Computed values

[HSE06 ΔSCF on r²SCAN+rVV10 geometries] amorphous SiO2 with 4.1 OH per nm², C atom (in C3H7Cl2Si; bonded to 3 H and C) of the adsorbed product of the step O-H* + Si(nPr)Cl3 → O-Si(nPr)Cl2* + HCl, coverage 0.69 per nm² (remark: not checked against measurements; one small patch, and a learned potential made the glass; the surface is metastable, as it has a lower form; the product may have lower forms): core-level C 1s binding-energy shift (relative to C bonded to 3 H and C in gaseous Si(nPr)Cl3) = -0.71 eV
[RPBE ΔSCF on r²SCAN+rVV10 geometries] clean Ir(111), C atom (bonded to H, 2 C and Zr; one of 5 alike) of intact adsorbed ZrCp(NMe2)3, θ = 0.98 nm⁻² (remark: not checked against measurements; at best metastable, as a reacted form is lower; the hole is probably overscreened in this small cell; a charge-transfer final state, so the main line may lie higher): core-level C 1s binding-energy shift (relative to C bonded to H, 2 C and Zr in gaseous ZrCp(NMe2)3, after adding the adsorbate-free surface's work function) = 0.56 eV
[PBEsol ΔSCF on r²SCAN+rVV10 geometries] clean AlN(10-10) slab, C atom (bonded to 3 H and C; one of 2 alike) of intact adsorbed acetylacetone (enol), θ = 1.08 nm⁻² (remark: not checked against measurements; at best metastable, as a reacted form is lower): carbon 1s core-electron binding energy shift (ΔCEBE) relative to the C site bonded to 3 H and one C in gaseous H(acac), 1.50 Å from its non-hydrogen neighbor = -0.84 eV
[HSE06 ΔSCF on r²SCAN+rVV10 geometries] hydroxylated α-Al₂O₃(0001) termination with 15.3 μ-OH/nm², C atom (in a molecule with no bond to the surface; bonded to H and 2 C; one of 5 alike) of intact adsorbed aniline, θ = 0.73 nm⁻² (remark: not checked against measurements): core-level C 1s binding-energy shift (relative to C bonded to H and 2 C in gaseous aniline, 1.39 and 1.40 Å from its heavy neighbours) = -0.49 eV